Computed values

Crystal  Case  Functional  Remark  ⁶⁷Zn quadrupolar coupling constant C_Q [MHz]
low-density amorphous InGaZnO4 (4.75 g/cm³)  Zn atom (bonded to 3 O; to 4 O without the defect; 2.45 Å from the defect) at an O vacancy holding two H (charge +2; as one H on metal and a hydroxyl; the missing O was bonded to 1 Ga and 2 Zn; nearest metals Ga at 1.8 Å, Zn at 2.5 Å, Zn at 2.8 Å, In at 3.1 Å and Ga at 3.7 Å)  LAK on r2SCAN geometries  such values missed their lab check; a learned potential made the glass  52.2